First-principles data

| crystal | space group | functional | shear sound speed (polycrystalline) [km/s] | elastic Debye temperature θD [K] |
|---|---|---|---|---|
| Sc2CuNi5Ge | Cm | SevenNet-0 (machine-learned potential) | 2.252 | 316.4 |
| MoV4Ta5 | Cm | MACE-MPA-0 (machine-learned potential) | 1.949 | 260.1 |
| GaCoMo4Se5S3 | Cm | PET-OMat-S (machine-learned potential) | 2.440 | 304.1 |
| MnCoPd2Ni8 | P-1 | SevenNet-l3i5 (machine-learned potential) | 2.547 | 374.4 |